We ran HSE06 hybrid DFT on the H_i-Ta_Hf complex in monoclinic hafnium oxide (lowest formation energy configuration for each q) (remark: not checked against measurements) and found that its V_rel (q = 0) is -2.2 Å3, its slope of the defect formation energy versus biaxial strain in the (001) plane (tensile positive) for charge state 0 is -19 meV/% and its dE_f/dε (uniaxial stress ∥ [100], tensile ε > 0, q = 0) is 3 meV/%.

When a surface Ti atom (bonded to 5 O, and to F of the adsorbate; 1.6 Å below the adsorbate-free surface's top heavy atom) beside reacted HF (split into F (on Ti) and H (on O)) on hydroxylated anatase TiO2(001) surface (4.7 terminal OH/nm²) (adsorption density 0.78 nm⁻²) is calculated with PBEsol ΔSCF on r2SCAN+rVV10 geometries (remark: its lab check passed, but had no case like this; the real surface's full reconstruction is left out; other products may be lower; less sure for a transition metal in a compound), the ΔBE(Ti 2p3/2) vs. the substrate peak is 0.25 eV.

When interstitial C near the interface of SiO2 on 4H-SiC(1-100) (6.2 Å into the 4H-SiC from interface 2, bonded to 1 C + 2 Si at charge +2, bonded to 4 Si at charge -2) is calculated with HSE06 hybrid DFT (remark: one site in one model; its depth differs with its charge), the total spin magnetic moment (q = -1) is 1 μ_B, the shortest bond length of the C atom, to C, charge state -1 is 1.434 Å, the IAO charge of the C atom, charge state -1 is -0.80 e and the largest Hirshfeld-projected spin on any one atom, an C atom, charge state -1 is 0.29 μ_B.

When Bi diffusion by exchange with a vacancy in cobalt disilicide (space group Fm-3m) (Si sublattice, paired with V_Si, rich limits at the elemental references or the onset of spontaneous vacancy formation, other compounds not considered) is calculated with optB86b-vdW on r2SCAN geometries (remark: the same calculation in r2SCAN missed its lab check; diffusion in real samples may be far faster), the activation energy of diffusion with equilibrium vacancies, Co-rich is 1.93 eV and the activation energy of diffusion with equilibrium vacancies, Si-rich is 2.60 eV.

We ran PBE0-D3(BJ)//ωB97X-D3(BJ) on the gas-phase ion-pair formation e⁻ + Te(OiPr)2 → Te(OiPr)⁻ + OiPr⁺ (rearranged) + e⁻ (remark: not checked against measurements) and found that its thermodynamic threshold energy at 0 K is 6.15 eV.

We ran LAK on r2SCAN geometries on a Ga atom (bonded to 4 O; 3.59 Å from the defect) at an O vacancy holding one H (charge +1; as H on metal; the missing O was bonded to 2 Ga and 1 Zn; nearest metals Zn at 1.7 Å, Ga at 1.8 Å, Ga at 3.1 Å, Ga at 3.3 Å and Ga at 3.3 Å) in amorphous Ga-Zn oxide (Ga:Zn = 2:1) (remark: such values missed their lab check; a learned potential made the glass) and found that its C_Q(⁷¹Ga) is -13.8 MHz.

We ran r2SCAN on r2SCAN+rVV10 geometries on γ-InSe (R3m) with 2 % of the In atoms substituted by Zn, i.e. 3.4×10²⁰ Zn per cm³ (bulk vdW solid, neutral dopant array, site coordinated by 3 Se plus 1 In in the lower half of the layer (z), undoped-host lattice parameters from r2SCAN+rVV10, site point group 3m, SOC off) (remark: the same calculation in HSE06 missed its lab check; another form is close in energy, and other methods may prefer it) and found that its computed Δ(EC − EV) of the pristine host with the same density p of jellium-compensated holes is 0.011 eV, its increase in the absorption threshold energy on adding the same number of holes to the undoped host in jellium is 0.479 eV, its optical mass of the pristine host at the same hole density with compensating jellium is 0.490 m_0 and its unscreened plasma frequency ħω_p (undoped host, same hole density, compensating jellium) is 0.978 eV.

We ran r2SCAN meta-GGA on an In atom (bonded to 5 O and 1 H; to 6 O without the defect; 1.89 Å from the defect) at an O vacancy holding one H (charge -1; as H on metal; the missing O was bonded to 3 In and 1 Zn; nearest metals Zn at 2.1 Å, In at 2.3 Å, In at 2.5 Å, In at 2.5 Å and In at 2.8 Å) in low-density amorphous InGaZnO4 (5.53 g/cm³) (remark: such values missed their lab check, which had only other elements; a learned potential made the glass; it may ionize in a larger cell; metals trap two of the electrons, and in HSE06 such forms are almost never as stable as charge +1; the sign means little, as η is near 1) and found that its C_Q(¹¹⁵In) is -103 MHz and its EFG asymmetry parameter η is 0.94.

When rock salt ZnO with Y on 8.33% of the cation sites and compensating vacancies on 4.17% of the cation sites (stress-free, one quasi-random Zn42Y4O48 cell) is calculated with r2SCAN+rVV10, the average Bader charge per Zn atom is 1.33 e, the average Bader charge per Y atom is 2.19 e and the average Bader charge per O atom is -1.34 e.

When gaseous Ni(SiCl3)Cp is calculated with PBE0-D3(BJ)//ωB97X-D3(BJ) (remark: a ground state's spin is unsure), the singlet–triplet gap (ES − ET) is 8.9 kJ/mol.

We ran HSE06-D3(BJ)//r2SCAN+rVV10 on the reaction NH3 → NH2* + H* (dissociative adsorption) on bare p(2×2) reconstruction of Ge(100), dimers buckled (1.28 nm² supercell) (remark: not checked against measurements) and found that its ΔE_ads before reaction (negative if bound) is -1.19 eV, its product energy referenced to the separated reactants is -0.70 eV and its ΔE_rxn from the separated reactants to the product, at the most favourable site found is -0.97 eV.

We ran harmonic transition-state theory on optB88-vdW//rev-vdW-DF2 on CH3NC(CH3)NC(ads) → CH2NC(CH3)NC(ads) + H(ads) on the Co(0001) surface (remark: the same calculation in rev-vdW-DF2 missed its lab check on barriers) and found that its log10 k_fwd (s⁻¹) at 200 °C is 4.5, its log10 k_fwd (s⁻¹) at 300 °C is 5.9, its log10 k_fwd (s⁻¹) at 400 °C is 6.8 and its log10 kb (s⁻¹ per site, unit coverages) at 300 °C is 7.0.

We ran rev-vdW-DF2 on (CH3)2NNH2 adsorbed on the Ru(0001) surface precovered with 2.0 × 10^14 CH2CHCHCH2/cm² (supercell area of 1.02 nm²) (remark: this method missed its lab check on clean surfaces) and found that its chemisorption or physisorption energy (negative if bound) is -1.20 eV and its weakening of adsorption relative to the clean surface (positive if weaker) is 0.61 eV.

We ran binary-encounter-Bethe (BEB) theory on G0W0 levels//ωB97X-D3(BJ) on gaseous GaBr2I (name: dibromoiodogallium) (remark: not checked against measurements) and found that its total cross section for ionization by electron impact at 12 eV is 0.936 Å², its total cross section for ionization by electron impact at 15 eV is 3.93 Å², its total cross section for ionization by electron impact at 20 eV is 8.16 Å², its total cross section for ionization by electron impact at 30 eV is 13.0 Å², its total cross section for ionization by electron impact at 50 eV is 16.0 Å² and its total cross section for ionization by electron impact at 70 eV is 16.1 Å².

When the reaction O-H* + SnCl2 → O-SnCl* + HCl (first ligand exchange) on hydroxylated rutile SnO2(110), with 4.7 terminal OH and 4.7 bridging OH per nm² (1.29 nm² cell) is calculated with RPBE//r2SCAN+rVV10 (remark: r2SCAN+rVV10 missed its lab check on barriers; a lower path may exist; sensitive to the slab's thickness), the TS energy vs. separated reactants is 0.59 eV and the reverse barrier height with respect to the products in their adsorbed state is 0.21 eV.

When an In atom (neighbours O at 2.09, 2.15, 2.16, 2.23 and 2.27 Å; nearest metal Ga at 3.12 Å; 3.55 Å from the defect) at an O vacancy (charge +2; the missing O was bonded to 2 In and 1 Ga; nearest metals Ga at 2.0 Å, In at 2.2 Å, In at 2.6 Å, In at 3.0 Å and Ga at 3.4 Å) in a-InGaO (In:Ga = 2:1) is calculated with r2SCAN meta-GGA (remark: not checked against measurements; a learned potential made the glass; without the cell's charged background, about 0.2 eV higher per unit of positive charge; with the core hole its sign may differ), the initial-state In 1s binding energy relative to the average for indium in the defect-free film is 0.30 eV and the initial-state ΔBE(In 1s) vs. the same atom without the defect is 0.46 eV.